Computed values

BaMg₂Pt in No. 63
functional: r2SCAN
DOS within ~0.4 eV of EF: 0.522 states/eV per atom

BeCu2SiSe4 in Amm2
functional: PBEsol
DOS within ~0.4 eV of EF: 0.196 states/eV per atom

MgLuAu₂Zn₂ in No. 164
functional: r2SCAN
DOS within ~0.4 eV of EF: 0.388 states/eV per atom

CaYPd4Si2P2 in P4mm, 1 + 1 superlattice
functional: optB88-vdW
remark: doubtful: the k-mesh, or the interpolation on it, may be too coarse
DOS within ~0.4 eV of EF: 0.422 states/eV per atom

Y₂Pt₄PbGe in No. 187, superlattice period 2 + 2
functional: r2SCAN
DOS within ~0.4 eV of EF: 0.424 states/eV per atom

LaCuSi in No. 194
functional: TASK
DOS within ~0.4 eV of EF: 0.381 states/eV per atom

Li₄CaPbP₂H₂ in No. 38, superlattice period 1 + 1
functional: LDA
DOS within ~0.4 eV of EF: 0.100 states/eV per atom

BaNi₂Ga in No. 166
functional: PBEsol
DOS within ~0.4 eV of EF: 0.679 states/eV per atom

HfLi2Au2Hg in Cm
functional: PBEsol
DOS within ~0.4 eV of EF: 0.379 states/eV per atom

C49 zirconium disilicide
functional: r2SCAN
DOS within ~0.4 eV of EF: 0.255 states/eV per atom

Fe2CoNi2Ir7 in Cmmm, 1 + 1 superlattice
functional: HSEsol
DOS within ~0.4 eV of EF: 0.568 states/eV per atom
near-EF spin polarization: 10.94 %
maximum local spin moment: 3.514 Bohr magnetons

Ag₃Au₃Sn₂ in No. 25, superlattice period 1 + 1
functional: rev-vdW-DF2
DOS within ~0.4 eV of EF: 0.305 states/eV per atom